Calculated properties

LaCo₂As₂ (I4/mmm, No. 139) by r²SCAN => density 7.82 g/cm³, energy above competing phases 59 meV/atom, cohesive energy 4.58 eV/atom, states at Fermi level 0.52 per eV per atom
potassium iodate (KIO₃) (R3c, No. 161) by r²SCAN => density 4.01 g/cm³, energy above competing phases -91 meV/atom, cohesive energy 3.13 eV/atom; vs measured: KIO3 (P1): density = 3.89 g/cm³ (298 K)
ZnNiF₆ (P312, No. 149) by r2SCAN+rVV10 => density 3.93 g/cm³, energy above competing phases 58 meV/atom, cohesive energy 3.52 eV/atom
chalcopyrite ZnSiP2 (I-42d) by r2SCAN+rVV10 => density 3.44 g/cm³, energy above competing phases -161 meV/atom, cohesive energy 3.79 eV/atom; vs measured: density = 3.35 g/cm³ (chalcopyrite, pycnometric)
Rb₂Pd₂Pt (R-3m, No. 166) by r²SCAN => density 5.11 g/cm³, energy above competing phases 10 meV/atom, cohesive energy 3.17 eV/atom, states at Fermi level 0.49 per eV per atom
Sr3V2O8 (R-3m) by r²SCAN => density 4.48 g/cm³, energy above competing phases -101 meV/atom, cohesive energy 6.01 eV/atom
Ta₃Ru₂CuSn₃ (Cc, No. 9) by r²SCAN => density 11.15 g/cm³, energy above competing phases 72 meV/atom, cohesive energy 5.73 eV/atom
yttrium oxytungstate (Y₂WO₆) (Ccce, No. 68) by r²SCAN => density 6.55 g/cm³, energy above competing phases 48 meV/atom, cohesive energy 6.97 eV/atom; vs measured: Y2WO6 (P21/m): density = 6630 kg/m³
YScPd₂ (Fm-3m, No. 225) by r²SCAN => density 7.31 g/cm³, energy above competing phases 46 meV/atom, cohesive energy 4.96 eV/atom, states at Fermi level 0.59 per eV per atom
NbSiSb (P4/nmm, No. 129) by r²SCAN => density 7.35 g/cm³, energy above competing phases -28 meV/atom, cohesive energy 5.01 eV/atom, states at Fermi level 0.16 per eV per atom
CsPt₂Ge₂ (I4/mmm, No. 139) by r²SCAN => density 8.79 g/cm³, cohesive energy 4.46 eV/atom, states at Fermi level 0.50 per eV per atom
Cs₂YbI₂Cl₂ (I4/mmm, No. 139) by r2SCAN+rVV10 => density 4.58 g/cm³, energy above competing phases -21 meV/atom, cohesive energy 3.54 eV/atom
BaNiF6 (R-3m) by r2SCAN+U => density 4.78 g/cm³, energy above competing phases -99 meV/atom
tetragonal pentamolybdenum trisilicide (I4/mcm, No. 140) by PBE => density 8.12 g/cm³, energy above competing phases -28 meV/atom, cohesive energy 6.05 eV/atom, states at Fermi level 0.55 per eV per atom; vs measured: density = 8.24 g/cm³ (tetragonal)
ThRuGe₂ (P2₁/m, No. 11) by r²SCAN => density 9.91 g/cm³, energy above competing phases 39 meV/atom, cohesive energy 5.67 eV/atom, states at Fermi level 0.27 per eV per atom
BaRh (Cmcm) by r²SCAN => density 6.55 g/cm³, energy above competing phases 7 meV/atom, cohesive energy 3.94 eV/atom, states at Fermi level 0.63 per eV per atom